Mo₂WGe₂ (P4/mbm) was studied in HSEsol, where its calculated VBM–CBM gap equals 0.00 eV. Within r²SCAN, Zr₆NiGa₂ (P-62m) is found to have a formation energy per atom of -0.46 eV per atom.